Al₃Zr (space group I4/mmm), freestanding NW (wire axis ∥ [110], D = 1.36 nm), D0₂₃ structure, repeat unit Al₃₆Zr₁₂ (48 atoms), 300 K, transport along the nanowire axis | PBEsol + non-self-consistent spin-orbit coupling on rescaled r²SCAN geometries (remark: not checked against measurements; functionals differ widely on its moments; its moments gain little, and may vanish with more k-points; run without spin, though it may be magnetic) | ballistic conductance: 5.29 G₀ | ballistic conductance per unit cross-sectional area: 0.282 ×10¹⁵ S/m² | ballistic conductance per unit area normalised by its bulk value: 0.650 | conductivity relative to bulk at the same constant relaxation time: 0.186